First-principles data

| Formula | Space group | System | Method | Remark | Result |
|---|---|---|---|---|---|
| Sn5Te7 | P-3m1 | P substituting for Te (site 1 of 4), 1 in 21 | HSE12s | - | mean density of states in a window of roughly ±0.4 eV centred on EF 0.383 states/eV per atom |
| RhZn | Pm-3m | (110) surface, 14.7 Å film | r²SCAN+SOC | - | surface energy 1.89 J/m2 |
| SrMoNiP2 | I-4m2 | neutral P vacancy, 25-atom cell | HSE06 | - | mean density of states in a window of roughly ±0.4 eV centred on EF 0.404 states/eV per atom |
| KAcSeTe | R3m | neutral Se(Te), 28-atom cell, chemical potentials of the pure elements | SevenNet-0 (machine-learned potential) | - | ΔEf -0.71 eV |
| ordered Ta0.5Nb1.5Ru | Amm2 | - | HSE06 | - | formation energy from the elements -0.35 eV/atom |
| 4H-Ag | P63/mmc | Ga substituting for Ag (site 2 of 2), 25% Ga | r2SCAN | - | lattice parameter a 2.931 Å; cell parameter along the c axis 9.157 Å; mean distance between the dopant and its 12 nearest neighbours 2.858 Å; relative change in volume per atom -1.624 % |
| FrAgSnCl5F | P1 | - | r2SCAN | - | electron band mass 0.90 m₀ |
| ScCoNiGe2 | I-4m2 | - | PBEsol | - | mean atomic volume 14.5 A^3/atom |
| HfVAu4 (101) surface | P4/mmm | 9.6 Å slab | HSE06 | doubtful: it includes the strain energy of another functional's geometry | surface energy 1.64 J/m2 |
| K2SrZn2S4 (010) surface | C2/m | 6.0 Å slab | HSE06 | - | surface energy 0.52 J/m2 |
| IrPt2CuAl8 | C222 | neutral Al(Pt) (next to 8 Al and 2 Ir), 36-atom cell, chemical potentials of the pure elements | PBEsol | - | ΔEf 1.47 eV |
| Ti4Ni4Ge3Si | Pm | - | r2SCAN | - | lattice parameter a 6.208 Å; length of lattice vector b 3.700 Å; cell parameter along the c axis 7.065 Å |
| ordered Hf0.5Zr0.5B2 (11-20) surface | P6/mmm | 6.3 Å slab | HSE06 | doubtful: it includes the strain energy of another functional's geometry | surface energy 3.83 J/m2 |
| ordered SrMg0.5Zn0.5 | R3m | - | WC | doubtful: it includes the strain energy of another functional's geometry | formation energy from the elements 0.03 eV/atom |
| YAlC (110) surface | Cmcm | 13.0 Å slab | HSE06 | - | mean density of states in a window of roughly ±0.2 eV centred on EF 0.326 states/eV per atom |
| YCuBC | P4/nmm | - | PBEsol | - | mean density of states in a window of roughly ±0.4 eV centred on EF 0.281 states/eV per atom |
| Sc2RhGeSi (010) surface | C2/m | 8.0 Å slab | r²SCAN+SOC | - | mean density of states in a window of roughly ±0.2 eV centred on EF 0.787 states/eV per atom |
| TiPd2Sn | - | slab cut parallel to the (100) plane, approximately 8 Å in thickness, {110}-oriented in the parent tetragonal frame, rhodium in place of the outermost palladium | HSE06 | - | mean density of states in a window of roughly ±0.2 eV centred on EF 0.464 states/eV per atom; spin polarisation near the Fermi level 20.22 %; largest local magnetic moment (spin contribution) 1.207 μB |
| Sr2GeAsSb | P-1 | (100) surface, 13.5 Å film | rVV10 | doubtful: it includes the strain energy of another functional's geometry | surface energy 0.58 J/m2 |
| Mg2Cd3STe4 (100) surface | Imm2 | 9.0 Å slab | PBEsol+D3(BJ) | - | conduction band minimum below the vacuum level 3.54 eV |
| TiVC | I-4m2 | - | rMS-RPBEl | - | mean density of states in a window of roughly ±0.2 eV centred on EF 0.550 states/eV per atom |
| VRuAg2 | P4/nmm | (101) surface, 8.6 Å film | HSE06 | doubtful: it includes the strain energy of another functional's geometry | surface energy 1.79 J/m2 |
| GeAs2Te4 | R-3m | Au substituting for Ge, 1 in 4 | optB88-vdW | - | calculated occupied-unoccupied gap 0.000 eV |
| Nb3Te4 | P63/m | Sc(Nb), x_Sc = 5.56% | HSE12 | - | mean density of states in a window of roughly ±0.4 eV centred on EF 0.201 states/eV per atom |
| VTe2H | R3m | two-dimensional structure, 1-layer | rVV10 | - | conduction band minimum below the vacuum level 4.19 eV |
| NiVO4 (110) surface | C2/c | 4.5 Å slab | PBEsol | - | largest local magnetic moment (spin contribution) 0.590 μB |
| LiFeTi2O6 | R3 | Cd(Li), 1 out of 4 | r2SCAN | not the ground state | lattice parameter a 5.075 Å; cell parameter along the c axis 13.90 Å; mean distance between the dopant and its 6 nearest neighbours 2.261 Å; relative change in volume per atom 2.931 % |
| Sr3EuMg4Bi8 | Amm2 | - | HSEsol | - | largest local magnetic moment (spin contribution) 7.008 μB |
| Fr2Te3 | Cmc21 | - | r2SCAN | - | mean atomic volume 49.2 A^3/atom |
| YScPd2 (110) surface | P4/mmm | 9.5 Å slab | r²SCAN+rVV10 | - | work function 3.36 eV |
| FeCo2Pt | - | slab cut parallel to the (100) plane, ≈7 Å thick, Fe → Mn substitution at the outermost Fe sites | PBEsol | - | work function 4.80 eV |
| Ca4SO3Cl4 | C2 | - | HSE06+D3 | - | mean atomic volume 21.6 A^3/atom |